{"compound": "Ag2GaSbTe4", "space_group": "Fmm2", "system": "(111) surface, ending in Te over Sb", "method": "r²SCAN+rVV10", "work function [eV]": 5.35}
{"compound": "(101)-oriented MgTaIr2 surface", "space_group": "I4/mmm", "system": "Mg termination above Ir", "method": "r²SCAN", "work function [eV]": 3.65}